With DFT (r2SCAN), we obtain for Ni3P4PtY2 (space group P-4m2) a D(E_F) with spin-orbit interaction of 0.35 per eV per atom and a cohesive energy per atom with spin-orbit coupling (SOC) of 5.09 eV/atom.
Calculations on Na4CeNp3N8 (space group R-3m) with DFT (r2SCAN) yield a D(E_F) with spin-orbit interaction of 0.27 per eV per atom.
With DFT (r2SCAN), we obtain for Co4IrTi5 (space group P4/mmm) a D(E_F) with spin-orbit interaction of 0.53 per eV per atom and a cohesive energy per atom with spin-orbit coupling (SOC) of 5.34 eV/atom.
With DFT (r2SCAN), we obtain for CrEuO6Os (space group P-31c) a D(E_F) with spin-orbit interaction of 0.57 per eV per atom.
With r²SCAN+rVV10, we obtain for Y6Si2AsTe3 (space group C2/m) a D(E_F) with spin-orbit interaction of 0.20 per eV per atom.
With DFT (r2SCAN), we obtain for MgPd4PtSb (space group P4/mmm) a D(E_F) with spin-orbit interaction of 0.30 per eV per atom.
Calculations on HfTiZr (space group P6_3/mmc) with DFT (r2SCAN) yield a D(E_F) with spin-orbit interaction of 0.73 per eV per atom and a cohesive energy per atom with spin-orbit coupling (SOC) of 5.43 eV/atom.
With DFT (r2SCAN), we obtain for HfRu2V (space group Fm-3m) a D(E_F) with spin-orbit interaction of 0.46 per eV per atom and a cohesive energy per atom with spin-orbit coupling (SOC) of 6.22 eV/atom.
Calculations on Mo3Se3Tl (space group P6_3/m) with r²SCAN+rVV10 yield a D(E_F) with spin-orbit interaction of 0.015 per eV per atom.
Calculations on Ba2Rh3PdBi4 (space group P-4m2) with r²SCAN+rVV10 yield a D(E_F) with spin-orbit interaction of 0.67 per eV per atom.
With DFT (r2SCAN), we obtain for AcCuH6Mn (space group P-6m2) a D(E_F) with spin-orbit interaction of 0.07 per eV per atom.
With DFT (r2SCAN), we obtain for As2AuSn (space group C2/m) a D(E_F) with spin-orbit interaction of 0.28 per eV per atom.